DFT results

According to DFT (r2SCAN), CoPdNi3(11-20) surface (space group R3m, No. 160) (film thickness 5.1 Å) has a density of states within about 0.2 eV of the Fermi level of 0.806 states/eV per atom, a spin polarisation near the Fermi level of -58.78 % and a largest spin moment on one atom of 2.104 μB.

According to DFT (r2SCAN), CrAsTe(100) surface (space group Pca2_1, No. 29) (film thickness 9.4 Å) has an ionization energy of 5.04 eV.